DFT results

formula, space group, theory, stiffness matrix element C13 [GPa], stiffness matrix element C33 [GPa], stiffness matrix element C44 [GPa], VRH Poisson's ratio, longitudinal wave speed cL in a polycrystal [km s⁻¹], S-wave velocity of the polycrystalline material [km s⁻¹]
tetragonal Mg₂SnGeN₄, No. 82, HSE06, 129.1, 194.4, 123.9, 0.281, 7.258, 4.005